LiLa3SnS7 [P63] by DFT (r2SCAN) → hole mass (in the ab plane) 1.9 m_e, hole mass (along c) 0.48 m_e
In2Ir3Ti2 [R-3m] by DFT (r2SCAN) → electrons per atom (filled shells, Ti 3d) 2.8, band centre from the Fermi level (filled shells, Ti 3d) -2.82 eV, electrons per atom (filled shells, Ir 5d) 8.0, band centre from the Fermi level (filled shells, Ir 5d) -3.23 eV, electrons per atom (filled shells, In 5s) 1.1, band centre from the Fermi level (filled shells, In 5s) -6.52 eV